{"compound": "CeRu2Ge2", "space_group": "I4/mmm", "method": "r2SCAN", "magnetization M [μB/atom]": 0.2, "measured": "saturation moment per atom = 0.38 μB (ThCr2Si2 type, spontaneous moment, approximate)"}